Calculated properties

Crystal & Symmetry & Theory & Result \\
\hline
Cd2Zn4S3Te3 & P3m1 & SG4 & single-crystal elastic constant C44 14.39 GPa; Poisson's ratio (Hill) 0.351; longitudinal sound velocity v$_l$ (polycrystalline) 3.863 km s⁻¹; transverse sound velocity v$_t$ of the polycrystalline aggregate 1.852 km s⁻¹; θ$_D$ from elastic constants 211.3 K \\
intermetallic Mg$_2$TaCu & I4/mmm, tetragonal & PET-OMat-S (machine-learned potential) & single-crystal elastic constant C44 69.09 GPa; Poisson's ratio (Hill) 0.257; longitudinal sound velocity v$_l$ (polycrystalline) 4.547 km s⁻¹; transverse sound velocity v$_t$ of the polycrystalline aggregate 2.600 km s⁻¹; θ$_D$ from elastic constants 331.6 K \\
Cd6ZnS7 & R3m & Stillinger-Weber (force field) & single-crystal elastic constant C44 37.47 GPa; Poisson's ratio (Hill) 0.243; longitudinal sound velocity v$_l$ (polycrystalline) 5.048 km s⁻¹; transverse sound velocity v$_t$ of the polycrystalline aggregate 2.942 km s⁻¹; θ$_D$ from elastic constants 336.7 K \\
Mo3 S1 Se5 & P3m1, trigonal & r²SCAN+rVV10 & single-crystal elastic constant C44 11.58 GPa; Poisson's ratio (Hill) 0.229 \\